rSCAN run on SiGe in R3m (remark: doubtful: it includes the strain energy of another functional's geometry) finished: E − E(P4322 ordering) = 1.069 meV per atom